DFT results

- C17H15ClO2S (space group P-1): r²SCAN+rVV10 effective mass of electrons at an angle of 5° to the crystallographic a axis 1.4 m0, electron effective mass along an axis tilted 7 degrees from [01−1] 4.3 m0, electron effective mass along an axis tilted 12 degrees from [1−1−1] 20 m0
- In2CaSb (space group I-4m2): r²SCAN+rVV10 heat of formation -0.45 eV per atom
- La2Ni4SnGe3 (space group P-4m2): DFT (r2SCAN) N(EF) with SOC 0.65 per eV per atom
- BiMg2Na2As (space group P4mm): r²SCAN+rVV10 shifted to the HSE06 gap long-wavelength index of refraction 2.98, high-frequency relative permittivity 8.88, 589 nm refractive index 3.54, long-wavelength refractive-index anisotropy 0.091, birefringence Δn at 589 nm 0.297, optical absorption edge at 1 μm⁻¹ (direct transitions only) 1.03 eV
- Ag5PtPd2 (space group Immm): DFT (r2SCAN) Pd 4d partial density of states at the Fermi level per eV per Pd atom 0.45, Pt 5d partial density of states at the Fermi level per eV per Pt atom 0.78, Ag 4d partial density of states at the Fermi level per eV per Ag atom 0.036
- Zr2TaNbGe2 (space group Immm): DFT (r2SCAN) heat of formation -0.75 eV per atom
- Zn3Co8Hf (space group P3m1): DFT (r2SCAN) ħω_p 3.93 eV, RMS Fermi velocity 2.98 ×10⁵ m/s, ρλ 11.6 ×10⁻¹⁶ Ω m², smallest intraband plasma frequency 3.79 eV, largest intraband plasma frequency 4.21 eV, resistivity–mean free path product along the best axis 11.1 ×10⁻¹⁶ Ω m²
- Mo5W5V2 (space group C2/m): DFT (r2SCAN) elastic stiffness constant C44 157 GPa, elastic stiffness constant C55 124 GPa, elastic stiffness constant C66 115 GPa, elastic stiffness constant C15 -26.8 GPa, elastic stiffness constant C25 15.0 GPa, elastic stiffness constant C35 11.1 GPa
- AcCe2Rb3Te6 (space group C2/m): r²SCAN+rVV10 shifted to the HSE06 gap theoretical absorption threshold measured from the band-gap energy 1.30 eV, optical absorption edge at 10 μm⁻¹ (direct transitions only) 4.12 eV, direct optical absorption coefficient α at λ = 589 nm 0.00 per μm, η_max of an ideal 0.5 μm thick solar cell (direct transitions only) 2.1 %
- LiTaO3 (space group P-1): DFT (r2SCAN) Ta quadrupolar coupling constant CQ (absolute value) 730 MHz, maximum tantalum nuclear quadrupole resonance (NQR) frequency 155 MHz
- PdRhTi2 (space group P4/mmm): DFT (r2SCAN) ε2 at 0.5 eV excluding the intraband (Drude) term 48, ε2 at 0.75 eV excluding the intraband (Drude) term 34, ε2 at 1 eV excluding the intraband (Drude) term 44, ε2 at 1.25 eV excluding the intraband (Drude) term 34, ε2 at 1.5 eV excluding the intraband (Drude) term 25, ε2 at 2 eV excluding the intraband (Drude) term 17
- Na4EuSi2Se6 (space group C2): r²SCAN+rVV10 avg. Bader charge (Na) 0.86 e, avg. Bader charge (Eu) 1.47 e, avg. Bader charge (Si) 1.67 e, avg. Bader charge (Se) -1.37 e
- CaCrO4·H2O (space group Pbca): DFT (r2SCAN) electron density-of-states effective mass 14 m0, conduction band effective density of states Nc at 300 K 1.3e+21 cm^-3, spacing of the two lowest CBs 0.00 eV, valence-band hole effective mass 12 m0, DOS effective mass m*_DOS (holes) 10 m0, effective density of states at the valence band edge at 300 K 8.5e+20 cm^-3
- Ga3InN4 (space group P3m1): r²SCAN shifted to the HSE06 gap real part of the refractive index at 589 nm with the electric field perpendicular to c 2.49, refractive index along the c axis at 589 nm 2.59
- Sc2CuNaSe4 (space group Cmcm): DFT (r2SCAN) effective mass of electrons along the crystallographic a axis 0.37 m0, electron effective mass along the b axis 1.7 m0, electron effective mass along the c axis 12 m0
- PtBaO3 (space group C2/m): r²SCAN shifted to the HSE06 gap optical absorption edge at 1 μm⁻¹ (direct transitions only) 4.18 eV, theoretical absorption threshold measured from the band-gap energy 0.65 eV, optical absorption edge at 10 μm⁻¹ (direct transitions only) 4.48 eV, direct optical absorption coefficient α at λ = 589 nm 0.00 per μm, η_max of an ideal 0.5 μm thick solar cell (direct transitions only) 0.0 %